Computed values

r²SCAN+rVV10 run on amorphous La2Si2O7, reaction La-O + CH3OH → La-OCH3 + H-O of one molecule with one La-O bond, at one 2.36 Å bond picked for a low transition state, with the attacked La bonded to 6 O, and the leaving O to 1 Si and 2 La at angles of 101° and 165° to the bond, with the molecule beside it, before it reacts (remark: a learned potential made the glass; other bonds change too) finished: Bader effective charge of the La being attacked = 2.18 e, Bader charge on the leaving O atom = -1.55 e, q_Bader(O of the molecule) = -1.25 e, AIM charge on the hydrogen atom being transferred = 0.66 e